DFT results

uncharged aqueous species [ZrF$_{4}$(H$_{2}$O)$_{4}$], eight-coordinate dodecahedral, singlet spin state by ωB97M-V/SMD//B3LYP-D4 with no outer waters → lowest Wiberg bond order from Zr to F 0.62, highest Wiberg bond order from Zr to F 0.63, lowest Wiberg bond order from Zr to water 0.25, highest Wiberg bond order from Zr to water 0.27